Calculated properties

formula; case; method; remark; result
amorphous In-Ga-Zn oxide (In:Ga:Zn = 3:2:1); "In atom (bonded to 4 O; to 5 O without the defect; 2.56 Å from the defect) at an O vacancy holding one H (charge +1; as H on metal; the missing O was bonded to 3 In and 1 Ga; nearest metals Ga at 2.1 Å, In at 2.2 Å, In at 2.3 Å, In at 2.6 Å and Zn at 3.6 Å)"; DFT (r2SCAN); "not checked against measurements; a learned potential made the glass; without the cell's charged background, about 0.2 eV higher per unit of positive charge; with the core hole its sign may differ"; "initial-state In 1s binding-energy shift (relative to its element's mean in the defect-free film) 0.40 eV; initial-state In 1s binding-energy shift (relative to the same atom without the defect) 0.20 eV"
the gas-phase dissociation Rh(thd)(CO) → Rh(thd) + CO; thd: 2,2,6,6-tetramethyl-3,5-heptanedionato; PBE0-D3(BJ)//ωB97X-D3(BJ); "not checked against measurements; a ground state's spin is unsure"; bond dissociation energy at 0 K 2.41 eV
gas-phase reaction Cu(tfac) → Cu + tfac; tfac: trifluoroacetylacetonato; a collision-limit estimate on r2SCAN-D4//PBE0-D3(BJ); not checked against measurements; "log10 of an upper bound on the high-pressure rate constant in s⁻¹ (200 °C) -21.9; log10 of an upper bound on the high-pressure rate constant in s⁻¹ (300 °C) -15.1; log10 of an upper bound on the high-pressure rate constant in s⁻¹ (400 °C) -10.3"
the gas-phase reaction In(nBu)Cl2 → InCl2 + nBu; -; ωB97M-V//PBE0-D3(BJ); not checked against measurements; "bond dissociation enthalpy at 298 K 254.4 kJ/mol; Gibbs energy of reaction at 298 K and 1 bar 199 kJ/mol; Gibbs energy of reaction at 500 K and 1 bar 159 kJ/mol; Gibbs energy of reaction at 700 K and 1 bar 119 kJ/mol"
amorphous SiO2 with 4.1 OH per nm²; "reaction [C2H3O2]* + Ru(EtCp)2 → EtCp* + [C2H3O2]Ru(EtCp) (Ru(EtCp)2 = bis(ethylcyclopentadienyl)ruthenium) at a full inhibitor layer of acetic acid (bound by AcOH + OH* → C2H3O2* + H2O; 3.4 per nm²), less one molecule per cell,, 1.45 nm² cell, gas at 10 Pa"; transition-state theory on rev-vdW-DF2//r2SCAN+rVV10; "not checked against measurements; from a constrained structure, not a true saddle; one patch of a glass that a learned potential made; the slab has a lower form; with estimated vibrations"; "log10 of the net rate per site in s⁻¹, ignoring competing reactions (150 °C) -31.4; log10 of the net rate per site in s⁻¹, ignoring competing reactions (250 °C) -26.0; log10 of the net rate per site in s⁻¹, ignoring competing reactions (350 °C) -22.3"
O vacancy near the interface of orthorhombic Hf0.5Zr0.5O2(100) on amorphous SiO2; 4.4 Å from interface 1 in a-SiO2, coordinated by 2 Si; DFT (r2SCAN); "one site in one model; a metastable level in HSE06; not converged with the cell's size; the same calculation in HSE06 missed its lab check"; transition level above valence band of orthorhombic Hf0.5Zr0.5O2 (+2/+1) 3.39 eV
gaseous TaF5(AsH3); name: (arsine)pentafluorotantalum; ωB97M-V//ωB97X-D3(BJ); -; "As 4p share of the orbital emptied by vertical ionization 55 %; F 2p share of the orbital emptied by vertical ionization 19 %; H 1s share of the orbital emptied by vertical ionization 10 %; As 4s share of the orbital emptied by vertical ionization 8 %; root-mean-square radius of the orbital emptied by vertical ionization 1.9 Å"
t-ZrO2 (112) slab in vacuum (P42/nmc, 5 cation layers); indices defined for lattice constants 3.6, 3.6, 5.2 Å, nothing adsorbed, not allowed to lower its symmetry; one-shot HSE06 on r2SCAN+rVV10 orbitals and geometries; not checked against measurements; energy of the crystal that it was cut from relative to the bulk monoclinic (P21/c) phase 96.6 meV per cation